At the rVV10 level, WMoS3Se in C2/m (remark: doubtful) shows a CBM effective mass of 0.60 m₀.
According to SevenNet-l3i5 (machine-learned potential), a neutral vacant Ge site in cubic IrGe2 (iridium germanide) in Fm-3m, #225 (Ge-rich case, periodic cell with 24 atoms) has a defect formation enthalpy ΔH_f of 1.08 eV.
According to r²SCAN+SOC, trigonal HfZrTi4N6 (hafnium zirconium titanium nitride) in P3m1, #156 has a DOS near E_F (about ±0.4 eV) of 0.393 states/eV per atom.
According to r²SCAN+D3(BJ)-ATM+SOC, NbMo2Al8 in C2/m (remark: doubtful: it includes the strain energy of another functional's geometry) has a formation enthalpy of -0.38 eV atom⁻¹.
At the HSE06 level, the (10-10) face of rhombohedral Ti3N (titanium nitride) in R-3c, #167 (5.9 Å slab) (remark: doubtful: it includes the strain energy of another functional's geometry) shows a surface energy γ of 2.54 J/m2.
At the PBEsol level, a neutral H interstitial in MnFeNi2 in P4/mmm (32-atom cell, from the pure elements) shows a defect formation enthalpy ΔH_f of -0.05 eV.
At the HSE06 level, the (10-10) surface of HfMoAs in P-62m (18.3 Å film) shows a WF of 3.81 eV.
According to r2SCAN, Yb3Ag2HgGe3 in Amm2 has a density of 10.09 g cm⁻³, an avg. NN distance r_NN of 2.814 Å, a lattice parameter c of 7.196 Å, an average distance from Ag to its 12 nearest neighbors of 3.088 Å and an average distance from Hg to its 12 nearest neighbors of 3.113 Å.
According to r2SCAN, the (110) face of tetragonal Hf2MoIn intermetallic in P4/mmm, #123 (7.2 Å slab) has a surface energy γ of 1.97 J/m2.
According to LDA, a substitutional vanadium impurity at the Ge site in kesterite ZnCu2GeTe4 (1 in every 4 substituted) (remark: doubtful: the moment doesn't fit the electron count, so bands are partly filled on this k-mesh) has a total magnetic moment per cell of 1.107 μB and a largest single-site spin moment (m_max) of 1.506 μB.
According to LDA, rhombohedral Sr3SbO6 in R-3, #148 has a DOS near E_F (about ±0.4 eV) of 0.846 states/eV per atom.
At the r2SCAN level, the (010) face of monoclinic Al3Ga2AsSb4 in Cm, #8 (4.3 Å slab) shows an E_vac − E_CBM of 3.64 eV.